r²SCAN run on HfSi2O6 [C2/c] finished: cell volume per atom = 12.7 Å³ per atom
r²SCAN run on ZrSi2 in contact with GaSb(110) finished: γ_int = 0.684 J m⁻²
HSE06 with r2SCAN's spin-orbit shift run on ZrNBr/Sb2Te2Se heterobilayer finished: calculated band gap Eg of the bottom layer = 0.762 eV, calculated band gap Eg of the top layer = 2.58 eV
r2SCAN+rVV10 run on I4/mmm Sr3Ti2O7(001) on P-4m2 InGaP2(100) [zincblende (110)] finished: ideal work of separation = 0.779 J m⁻², minimum distance across the interface d_min = 2.16 Å, dipole-induced potential shift at the interface = -2.44 eV
r2SCAN+rVV10 run on NiAl(110) on Al-ended LiAlO2(101) (γ-LiAlO2 structure) (remark: this method failed a lab check: a work of adhesion's change between two substrates) finished: ideal work of separation = 1.40 J m⁻², work of adhesion (limited to the metal's work of cohesion) = 1.40 J m⁻², Young–Dupré contact angle = 107 °
r2SCAN+rVV10 run on 4H SiC(10-10)/B1 MgO(100) junction finished: ideal work of separation = 1.19 J m⁻², minimum distance across the interface d_min = 1.68 Å, dipole-induced potential shift at the interface = 1.78 eV
r²SCAN run on BaTi4O9 (barium tetratitanate) [Pmmn] finished: D_calc = 4.50 g/cc, E_compound − E_competing phases = 9 meV/atom, cohesion energy = 6.67 eV per atom; vs experiment: density 4.55 g/cm³ (orthorhombic)
r2SCAN+rVV10 run on CsCl-type VTc(111)/rhombohedral MoS2(0001) junction (remark: this method failed a lab check: work of separation) finished: ideal work of separation = 1.73 J m⁻²
r2SCAN+rVV10 run on Fm-3m NbN(100) on P3121 B2O3(10-11), fit 2 finished: minimum distance across the interface d_min = 1.52 Å, dipole-induced potential shift at the interface = -0.970 eV
r2SCAN+rVV10 with HSE06 band edges run on tetragonal Fe2B(001)/cubic SrO(100) (remark: this method failed a lab check: a barrier's change between two metals on one substrate) finished: n-type Schottky barrier = 0.688 eV, p-type Schottky barrier = 4.09 eV
r2SCAN+rVV10 run on Fm-3m Au(111) on P2/c Lu2WO6(100) (remark: this method failed a lab check: work of separation) finished: ideal work of separation = 0.756 J m⁻²
r2SCAN+rVV10 with HSE06 band edges run on Pm-3n Mo3Ge(100) on P2/c ScNbO4(010) (remark: this method failed a lab check: a barrier's change between two metals on one substrate) finished: n-type Schottky barrier = 0.710 eV, p-type Schottky barrier = 4.43 eV